Simulation summary

crystal	space group	case	theory	smallest-magnitude principal component of the carbon-13 HFC tensor [MHz]	intermediate-magnitude principal value of the ¹³C hyperfine tensor [MHz]	principal ¹³C hyperfine coupling constant of largest magnitude [MHz]	core spin-polarisation contribution to the ¹³C Fermi contact term [MHz]
cubic diamond (carbon)	-	S_C–S_C pair, charge +1, spin 1/2, about C2h symmetry, nucleus: C with 4 C at 1.52 to 1.56 Å, 2.91 Å from the atom with the most spin, mean of 4 alike	HSE06	10.6	10.8	12.1	0.10
4H-SiC	P63mc	Ti on Si's site next to interstitial O, 4H polytype, charge +1, spin 1/2, on the quasi-cubic site of Si, about Cs symmetry, nucleus: C with 4 Si at 1.88 to 1.89 Å, 2.9 Å from the atom with the most spin, mean of 2 alike	HSE06	10.8	11.2	25.0	-4.74